Computed values

tetragonal P42/nmc HfO$_{2}$ co-doped with Y on 3.12% of cation sites and F on 1.56% of anion sites, stress-free, one quasi-random Hf31YO63F cell | r2SCAN+rVV10 | d$_{mean}$(F), bond length 2.245 Å